Simulation summary

HSE run on orthorhombic intermetallic LaRhIn2 [Cmcm] finished: density of states within about 0.2 eV of the Fermi level = 0.338 states/eV per atom
GGA-PBEsol run on tetragonal intermetallic Ti2Ga3 [P4/m], (110) surface plane, 4.4 Å thin film finished: density of states within about 0.2 eV of the Fermi level = 1.419 states/eV per atom